Calculated properties

- wurtzite AlN with Nd on 4.17% of the cation sites, stress-free, one quasi-random Al46Nd2N48 cell, uniform polarization reversal through the layered hexagonal structure: r2SCAN+rVV10 (remark: 4f levels left out) V/N_cation at the transition state 20.22 Å3, c/a at the transition state 1.273, theoretical band-gap energy (at the transition state) 3.6 eV